Simulation summary

CaGeSi in Cm by GGA-PBE (remark: doubtful) → density of states within about 0.4 eV of the Fermi energy 0.190 states/eV per atom
ordered Sr₃.₅Ca₀.₅InBi in Fmm2 by SCAN → density of states within about 0.4 eV of the Fermi energy 0.664 states/eV per atom
ZrNi4As2 in P42/mnm by LAK → density of states within about 0.4 eV of the Fermi energy 0.686 states/eV per atom
Be₂YTaSi₂ in P3̄m1, Beᵢ⁰ center, 24 atoms/cell by vdW-DF → density of states within about 0.4 eV of the Fermi energy 0.262 states/eV per atom
Si3CGe2 in P3m1, P substituting for Ge (site 2 of 2), 12.5% P by DFT-LDA → density of states within about 0.4 eV of the Fermi energy 0.164 states/eV per atom
CoAgAl₂ in P4/mmm, Ni_Co center, doped with 25% nickel, biaxially strained by -3% in the ordered crystal's own (001) plane by GGA-PBEsol → density of states within about 0.4 eV of the Fermi energy 0.419 states/eV per atom, spin polarisation near the Fermi level 0.09 %, maximum local spin moment 0.359 Bohr magnetons
IrO₂ in P4₂/mnm, Hf_Ir center, 1 in every 8 substituted by GGA-PBE → density of states within about 0.4 eV of the Fermi energy 0.454 states/eV per atom
In₂GaTe₃ in P3̄m1 by r2SCAN meta-GGA → density of states within about 0.4 eV of the Fermi energy 0.383 states/eV per atom
TaSTe in I-4m2 by RPBE (remark: doubtful) → density of states within about 0.4 eV of the Fermi energy 0.644 states/eV per atom
MoSi₄C₅ in P3m1, N_C center (site 5 of 5), 5% N doping by GFN1-xTB (tight binding) → density of states within about 0.4 eV of the Fermi energy 0.329 states/eV per atom
Ti₃N₂ in R3̄c, C_N center, 25% C doping by GGA-PBEsol → density of states within about 0.4 eV of the Fermi energy 0.576 states/eV per atom
HfZr₂CN₂ in P3m1, P_N center (next to 3 Hf and 3 Zr), 25% P doping by GGA-PBEsol → density of states within about 0.4 eV of the Fermi energy 0.288 states/eV per atom
PtPdNi₂Si₃Ge in Pm by DFT-LDA → density of states within about 0.4 eV of the Fermi energy 0.274 states/eV per atom
TiTa3Al2C2 in P3m1 by WC → density of states within about 0.4 eV of the Fermi energy 0.333 states/eV per atom
rammelsbergite (NiAs2) in Pnnm by r2SCAN meta-GGA → density of states within about 0.4 eV of the Fermi energy 0.337 states/eV per atom
NbS₂ in P6₃/mmc by GFN1-xTB (tight binding) → density of states within about 0.4 eV of the Fermi energy 0.989 states/eV per atom
IrSn₂ in Fm3̄m, Cd_Sn center, 1 in every 16 substituted by SCAN → density of states within about 0.4 eV of the Fermi energy 0.433 states/eV per atom
C11b WSi₂, Va_Si⁰ center, biaxially strained by -0.5% in the (001) plane, cell of 27 atoms by DFT-LDA → density of states within about 0.4 eV of the Fermi energy 0.329 states/eV per atom
Ge5C3 in Cm by GGA-PBE → density of states within about 0.4 eV of the Fermi energy 0.136 states/eV per atom
GaAl₂BSb₄ in P3m1, Zn_Al center (site 1 of 2), 1 in every 8 substituted by GGA-PBE → density of states within about 0.4 eV of the Fermi energy 0.109 states/eV per atom
Pt₆Li₃Pd in Pm by optB88-vdW → density of states within about 0.4 eV of the Fermi energy 0.690 states/eV per atom
Ge₃Si₂C in P3m1, Ga_Si center (next to 4 Ge), 1 in every 8 substituted by GGA-PBEsol → density of states within about 0.4 eV of the Fermi energy 0.179 states/eV per atom
Pr₂Ni₂I in P6₃/mmc by GGA-PBE → density of states within about 0.4 eV of the Fermi energy 2.782 states/eV per atom, spin polarisation near the Fermi level 73.62 %, maximum local spin moment 2.276 Bohr magnetons
Fe₇Ni in Im3̄m by GGA-PBE → density of states within about 0.4 eV of the Fermi energy 0.940 states/eV per atom, spin polarisation near the Fermi level -21.06 %, maximum local spin moment 2.551 Bohr magnetons
Y₃SbP₂ in Immm by r²SCAN+rVV10 → density of states within about 0.4 eV of the Fermi energy 0.127 states/eV per atom
Ta₂NbC₂Si in I4mm, Hf_Nb center, 1 in every 5 substituted by BLYP → density of states within about 0.4 eV of the Fermi energy 0.344 states/eV per atom
NbMo3Se8 in Imm2, W substituting for Mo (site 2 of 2), 1 in 6 by PBE+D3(BJ) (remark: doubtful: the average over energy may be far from the value at the Fermi level itself, and can even change the other way) → density of states within about 0.4 eV of the Fermi energy 0.273 states/eV per atom
HfMoCO in P3m1, Nb_Hf center, 25% Nb doping by r2SCAN meta-GGA → density of states within about 0.4 eV of the Fermi energy 0.361 states/eV per atom
ScAlAs₂ in R3̄m, Sn_Al center, 1 in every 7 substituted by GGA-PBE → density of states within about 0.4 eV of the Fermi energy 0.287 states/eV per atom
Hf₅GaSn₃ in P6₃/mcm, Ti_Hf center (8-fold site), 1 in every 20 substituted by GGA-PBEsol → density of states within about 0.4 eV of the Fermi energy 0.563 states/eV per atom
Mn3Si in Fm-3m, neutral Si-on-Mn antisite (next to 8 Mn), 32-atom cell by GGA-PBE (remark: doubtful) → density of states within about 0.4 eV of the Fermi energy 0.790 states/eV per atom, spin polarisation near the Fermi level 78.65 %, net magnetic moment of the simulation cell (spin only) 5.223 Bohr magnetons, maximum local spin moment 2.527 Bohr magnetons
CoNi3Si8 in Pm-3m, Bi substituting for Si, 1 in 16 by GGA-PBE → density of states within about 0.4 eV of the Fermi energy 0.285 states/eV per atom